First-principles data

magnesium oxide MgO, substitutional gallium on the magnesium site (GaMg), charge 0, spin 1/2, about Oh symmetry, nucleus: Mg with 6 O at 2.06 to 2.11 Å, 4.24 Å from the atom with the most spin, mean of 6 alike by r2SCAN on HSE06 geometries (remark: this charge is never the stable one) -> ²⁵Mg NQCC -2.08 MHz, net unpaired spin inside the atomic Voronoi polyhedron 0.009 electrons